Task: estimate the hybrid DFT (HSE06) result for FeCoSn$_4$ in I422.
Answer: theoretical VBM–CBM gap 0.00 eV